| crystal | symmetry | case | theory | remark | result |
|---|---|---|---|---|---|
| hydroxylated anatase TiO₂(001) with 4.7 terminal OH/nm² | - | reaction O-H* + SiH3(NiPr2) → O-SiH3* + HNiPr2 (first ligand exchange), 1.28 nm² supercell | RPBE//r2SCAN+rVV10 | not checked against measurements | pre-reaction adsorption energy, negative when bound 0.19 eV; reaction energy from separated reactants to separated products -0.68 eV; reaction energy from separated reactants to adsorbed products, before desorption -0.18 eV; desorption energy of the gaseous product -0.50 eV |
| a-GaZnO (Ga:Zn = 1:2) | - | O atom (neighbours Zn at 1.86 Å (which has 2 O), Zn at 1.90 Å (4 O), Zn at 2.05 Å (4 O), Zn at 2.10 Å (4 O); 2.67 Å from the defect) at an O vacancy (charge 0; the missing O was bonded to 1 Ga and 3 Zn; nearest metals Zn at 1.4 Å, Ga at 1.7 Å, Zn at 2.5 Å, Zn at 2.7 Å and Zn at 2.8 Å) | HSE06 ΔSCF on r2SCAN geometries | not checked against measurements; a learned potential made the glass | O 1s core-level binding energy shift relative to the O average in the defect-free film -0.21 eV |
| clean Ru(0001) | - | band of the rock of CH3 bonded to C (mixed with the twist of CH2 bonded to C and Zn; wag of CH2 bonded to C and Zn; the 4th highest in wavenumber of 4 such; 2 modes per cell) at the reacting site after the step ZnEt2 → ZnEt* + Et*, 1.0 nm² surface cell | r2SCAN+rVV10 | such values missed their lab check in r2SCAN+rVV10; the product may have lower forms | ω_harm (lowest mode of the band) 904 1/cm; ν̃_harm of the band's highest-wavenumber component 936 1/cm |
| Br loss from HfBr₃* to give HfBr₂* and Br* on the Si-terminated (210) facet of HfSi (axis convention b < c < a) | - | - | optB88-vdW//rev-vdW-DF2 | the same calculation in rev-vdW-DF2 missed its lab check; the saddle has no imaginary mode on a rigid slab | energy barrier for the surface reaction from the adsorbed initial state 0.62 eV |
| W/o-Hf₀.₅Zr₀.₅O₂/W stack in short circuit ((001)-oriented Pca2_1 film, (110)-oriented metal) | - | 8 cation planes thick, ordered alloy, bcc W strained to fit the film, abrupt single-domain model, polarization counted from cubic fluorite, with Ti in place of the metal of the electrode's first plane at its top interface, polarized away from the top interface, planes counted from the interface that the polarization points away from | r2SCAN+rVV10 | not checked against measurements | LDOS at EF (cation plane 1) 0.14 per eV per cation; LDOS at EF (cation plane 2) 0.0057 per eV per cation; LDOS at EF (cation plane 3) 0.00051 per eV per cation; LDOS at EF (cation plane 4) 4.1e-05 per eV per cation; LDOS at EF (cation plane 5) 4.9e-05 per eV per cation; LDOS at EF (cation plane 6) 0.00055 per eV per cation |
| zincblende Ge₀.₅Si₀.₅ | F4̄3m | Ta incorporated on the Si sublattice | DFT-HSE06 | - | d_min(Ta–Ge), q = 0 2.50 Å; magnitude of the Ta displacement from its lattice site for defect charge 0 0.17 Å |
| 3C-gallium(III) phosphide | - | Zn–O defect pair (Zn_Ga–O_P), charge -1, spin 1/2, about Cs symmetry, nucleus: Ga with 4 P at 2.36 to 2.37 Å, 3.94 Å from the atom with the most spin | r2SCAN on HSE06 geometries | this charge is never the stable one | local spin population from Voronoi analysis 0.022 electrons |
| Ta₂N (tantalum heminitride) | P3̄1m | Fe incorporated on the Ta sublattice, chemical potentials bounded by the elemental phases or spontaneous vacancy formation, competing compounds not considered | DFT-r2SCAN | not checked against measurements | solution energy of Fe under Ta-rich conditions, relative to bulk Fe 1.98 eV; solution energy of Fe under N-rich conditions, relative to bulk Fe 0.44 eV |
| reactant complex of the gas-phase oxidative addition Ru(CH3)Cp(CO) + CH3CH2I → Ru(C2H5)(CH3)CpI(CO) | - | spin-zero state | ωB97X-D3(BJ) | - | length of the C–I bond that is cleaved in the reaction 2.13 Å; bond order (Mayer) of the C–I bond broken on going from reactants to products 0.99; Ru-C bond distance (bond that forms during the reaction) 3.77 Å; Ru–C Mayer BO (bond made in the reaction) 0.00; Ru-I bond distance (bond that forms during the reaction) 2.59 Å; Ru–I Mayer BO (bond made in the reaction) 0.67 |
| 4H-carborundum | P6₃mc | Os incorporated on the Si sublattice, 4H polytype, charge +2, spin 1, on the quasi-cubic site of Si, about C3v symmetry, nucleus: Si with 4 C at 1.87 to 1.94 Å, 3.16 Å from the atom with the most spin, mean of 9 alike | DFT-HSE06 | the isotropic part lacks core polarization | ²⁹Si isotropic hyperfine coupling constant -16.7 MHz; A_dip(²⁹Si) (A∥ = A_iso + 2A_dip) -2.77 MHz |
| clean Nb(110) | - | etch step CHF3(g) → CHF (on 4 Nb) + 2 F (each on 3 Nb) (CHF3 breaking its C-F bond), 1.23 nm² supercell | r2SCAN+rVV10 | - | TS Bader partial charge on the reacting C atom 1.62 e; TS Bader partial charge on the reacting F atom -0.72 e |
| ZnInGaO₄ (IGZO) | R3m | Ir incorporated on the Zn sublattice, ordered model, q = +3, n_def = 1×10²⁰ cm⁻³, without phonon-carrier scattering | r2SCAN + T-matrix and Boltzmann transport | this method missed its lab check on dopants that give free carriers; the defect's scattering is probably a little low; the real, disordered material conducts heat much less well | mode-averaged phonon-defect scattering rate at ν = 0.5 THz 0.062 ns⁻¹; mode-averaged phonon-defect scattering rate at ν = 1 THz 1.4 ns⁻¹; mode-averaged phonon-defect scattering rate at ν = 1.5 THz 11 ns⁻¹; mode-averaged phonon-defect scattering rate at ν = 2 THz 77 ns⁻¹; mode-averaged phonon-defect scattering rate at ν = 3 THz 120 ns⁻¹; mode-averaged phonon-defect scattering rate at ν = 4 THz 130 ns⁻¹ |